DFT results

formula & space group & system & functional & remark & net moment [μB/atom] \\
\hline
intermetallic Mn4VFeAl2 & P4/mmm & - & mBEEF & doubtful & 1.36 \\
intermetallic Zr2NiZn3 & - & film with its surfaces parallel to the (10-10) planes, film thickness ~9 Å, plane indexed on the ordered lattice, Hg replacing the outermost Zn atoms & HSE12 & - & 0.34 \\
CrCoP (chromium cobalt phosphide) & Pnma & (001) surface plane, 13.1 Å thin film & r²SCAN & doubtful & 1.00 \\
intermetallic ScMnRh2 & Fm-3m & - & PBEsol & - & 1.07 \\
Ba4FeCuO4F4 & Cmmm & - & HSE06 & doubtful & 0.21 \\
SmSeO3Cl & Pnma & (010) surface, 7.1 Å film & HSE06 & - & 0.83 \\
Ba3FeNb2O9 (barium iron niobium oxide) & P-3m1 & - & AM05 & - & 0.07 \\
intermetallic VSn2 & P6222 & - & BLYP & - & 0.23 \\
intermetallic Y4Co3NiSn2 & Cm & - & PBEsol & - & 0.18 \\
intermetallic Mn2Pt6Ni & Fmmm & (010) surface plane, 11.3 Å thin film & PBEsol & not the ground state & 0.93 \\
AuCrTe2 (gold chromium telluride) & R-3m & (11-20) surface plane, 3.9 Å thin film & r²SCAN & - & 0.75 \\
intermetallic CoPt2Ni3 & P-3m1 & - & HSE12s & doubtful: the run may have ended in a false, metastable or unconverged electronic or spin state & 0.91 \\
intermetallic CoNi3Al3 & Imm2 & (010) surface plane, 8.8 Å thin film & r²SCAN & - & 0.26 \\
intermetallic CoAg2Al2 & R3m & (11-20) surface plane, 4.2 Å thin film & HSE06 & - & 0.37 \\
intermetallic Nb2Co7 & C2/m & (001) surface plane, 17.5 Å thin film & HSE03 & doubtful: the cells may be in different spin or electronic states, so their differences needn't come from the stated change & 1.23 \\
HfMn4As2 (hafnium manganese arsenide) & P42/mnm & (100) surface plane, 3.5 Å thin film & HSE06 & - & 2.39 \\